Simulation summary

At the HSE06 level, Ag<sub>4</sub>MgNiS<sub>8</sub>Si<sub>2</sub> (space group Amm2) (remark: doubtful) shows a calculated E<sub>gap</sub> of 1.36 eV.
At the MACE-MPA-0 (machine-learned potential) level, AlPt<sub>7</sub> (space group Fm-3m) (+2% uniaxial strain along [111]) shows a mean atomic volume of 15.5 Å^3/atom.
At the GGA-PBEsol level, FeIrMoPb (space group R3m) shows a mean density of states in a window of roughly ±0.4 eV centred on E<sub>F</sub> of 1.097 states/eV per atom and a maximum spin magnetic moment on a single atom of 2.704 Bohr magnetons.
Measurements on InSe (rhombohedral, R3m) find a smallest direct gap of 1.35 eV. At the HSE06+D3(BJ) level, InSe (space group P63mc) shows a calculated minimum direct band gap of 1.173 eV.
According to r²SCAN, Ge<sub>3</sub>MoW<sub>4</sub> (space group I4/mcm) (on the lattice of Nb4MoGe3) has an average nearest-neighbor distance ⟨d<sub>NN</sub>⟩ of 2.634 Å and a ⟨d<sub>NN</sub>⟩ (W site, 15-fold coordination) of 3.023 Å.
At the EAM (force field) level, Co<sub>6</sub>CuPd (space group Pmm2) shows a G<sub>Hill</sub> of 56.01 GPa, a polycrystalline Young's modulus (Hill) of 151.2 GPa, a Hill-averaged Poisson ratio of 0.350, a longitudinal wave speed c<sub>L</sub> in a polycrystal of 5.116 km s⁻¹, a polycrystalline transverse sound velocity of 2.459 km s⁻¹ and a θ<sub>D</sub> from the mean sound velocity of 362.2 K.
According to GGA-PBEsol, Au3Ge (space group Pmmn) (remark: doubtful: two programs disagree under PBEsol) has an index of refraction n for 193 nm light of 1.416.
According to PET-OMAD-S (machine-learned potential), CaMg<sub>6</sub>Pd (space group P4/mmm) has a mean atomic volume of 24.9 Å^3/atom.
At the PET-OMat-S (machine-learned potential) level, Hg<sub>2</sub>MgS<sub>6</sub>Zn<sub>3</sub> (space group Pm) (remark: without LO-TO splitting) shows a highest optical phonon frequency at Γ of 345 cm-1.
According to OFR2, CuPbSiP3 (space group Cm) has a calculated E<sub>gap</sub> of 0.00 eV.
At the HSE06+D3(BJ) level, C<sub>3</sub>H<sub>9</sub>In (space group P4<sub>2</sub>/n) (at 3 GPa) shows a calculated minimum direct band gap of 5.219 eV.
At the HSE06 level, Ge<sub>2</sub>Ir<sub>2</sub>U (space group I4/mmm) (+2% biaxial strain in the (001) plane) (remark: not the ground state; doubtful) shows a strain energy per atom of 13.19 meV atom⁻¹ and an average in-plane normal stress (+ tensile, − compressive) of 5.638 GPa.
According to DD-RSH-CAM, PbH<sub>3</sub>BrClF (space group Pnma) (P = 1 GPa) has a calculated E<sub>gap</sub> of 5.66 eV.
At the HSE06 level, NbO<sub>4</sub>Pb<sub>2</sub> (space group I4/mmm) shows a calculated E<sub>gap</sub> of 0.00 eV.
At the r2SCAN+D3(BJ) level, Ge<sub>3</sub>S<sub>2</sub>Te<sub>4</sub> (space group P3m1) shows a theoretical density of 5.802 g/cc, an average nearest-neighbor distance ⟨d<sub>NN</sub>⟩ of 2.651 Å, a unit cell dimension a of 3.662 Å, a c of 19.53 Å and an average distance from the Ge site to the atoms in its nearest-neighbour shell of 2.628 Å.
According to GGA-PBEsol, Sr2Co2In (space group Immm) (spins alternating (001) planes) has a magnetic moment per atom of 0.00 μ_B/atom.
According to GGA-PBEsol, Co2Si-type distrontium germanide (on the lattice of Sr2Si) (remark: doubtful: the gap is so narrow that the bands may be inverted) has an electron band mass of 0.15 mₑ.
At the GGA-PBEsol level, IrTe<sub>3</sub>Y<sub>4</sub> (space group Cmmm) shows a mean atomic volume of 27.4 Å^3/atom.
At the PET-OMat-S (machine-learned potential) level, Al<sub>5</sub>GaN<sub>6</sub>Zr<sub>12</sub> (space group P-62m) shows a mean atomic volume of 16.5 Å^3/atom.
At the LAK level, CSiZr<sub>2</sub> (space group P6<sub>3</sub>/mmc) (on the lattice of Nb2SiC) shows a mean density of states in a window of roughly ±0.2 eV centred on E<sub>F</sub> of 0.366 states/eV per atom.
At the rev-vdW-DF2 level, SnAu2F8 (space group P-1) shows a mean atomic volume of 14.9 Å^3/atom.
According to LAK, SCOC (Sr<sub>2</sub>CuO<sub>2</sub>Cl<sub>2</sub>) (space group I4/mmm) (remark: doubtful: it includes the strain energy of another functional's geometry) has a formation energy per atom of -2.45 eV atom⁻¹.
At the r²SCAN level, B2 plutonium selenide shows a C<sub>12</sub> of 57.16 GPa, a C<sub>44</sub> of 41.89 GPa, a maximum spin magnetic moment on a single atom of 5.663 Bohr magnetons, a Hill-averaged Poisson ratio of 0.292, a longitudinal wave speed c<sub>L</sub> in a polycrystal of 3.360 km s⁻¹ and a polycrystalline transverse sound velocity of 1.820 km s⁻¹.
According to rMS-RPBEl, CHf<sub>2</sub>In<sub>2</sub> (space group R-3m) has a formation energy per atom of -0.58 eV atom⁻¹.